First-principles data

Sn<sub>2</sub>NF<sub>4</sub>I (Pmmm, No. 47) by PBEsol → E<sub>f</sub> -1.02 eV per atom
ordered Mo<sub>3</sub>Ga<sub>0.5</sub>Al<sub>0.5</sub> (Pm-3, No. 200) by PBEsol → E<sub>f</sub> -0.22 eV per atom
Ga<sub>3</sub>Al<sub>2</sub>Sb<sub>3</sub>As<sub>2</sub> (R3m, No. 160) by AM05 → E<sub>f</sub> -0.20 eV per atom
Ti<sub>3</sub>V<sub>2</sub>N<sub>5</sub> (R-3m, No. 166) by PET-OMAD-S (machine-learned potential) → E<sub>f</sub> -1.65 eV per atom